Computed values

[WC] trigonal Al2TaC3 (space group P-3m1, trigonal): calculated energy band gap = 0.0 eV
[DFT-LDA] orthorhombic Ni5Ge (space group Cmmm, orthorhombic): magnetic moment = 0.0 Bohr magnetons per atom
[r2SCAN meta-GGA] MgSnBr6 (space group R-3): cell volume per atom = 29 Å³/atom
[DFT (PBEsol)] rhombohedral YNiCuZn (space group R3m, rhombohedral): lowest optical-branch frequency at the BZ center (negative for an imaginary mode) = 96.70 cm-1, 300 K lattice-scattering resistivity in the basal plane = 10.75 μΩ·cm, c-axis resistivity due to electron-phonon scattering at room temperature = 29.23 μΩ·cm, λep = 0.354, electron mean free path (EMFP) at room temperature = 7.602 nm
[r2SCAN meta-GGA] monoclinic Nb2Mo3 (space group C2/m, monoclinic) (remark: without LO-TO splitting): highest phonon wavenumber at q = 0 (without LO–TO splitting) = 248 cm-1
[r2SCAN meta-GGA] rhombohedral In3Al2Sb3As2 (space group R3m, rhombohedral): calculated energy band gap = 0.0 eV
[HSE06 hybrid DFT] hexagonal Hf2N2Se (space group P6_3/mmc, hexagonal), +1.5% isotropic strain within the (0001) plane: length of lattice vector a = 3.669 Å, length of lattice vector c = 13.04 Å, theoretical density = 10.14 g/cc, nearest-neighbor distance averaged over all atoms = 2.290 Å, shortest center-to-vertex distance in the N coordination polyhedron = 2.136 Å, longest center-to-vertex distance in the N coordination polyhedron = 2.157 Å
[LAK] HfAuIn (space group F-43m): harmonic average of the effective mass of holes over crystal directions = 0.522 m₀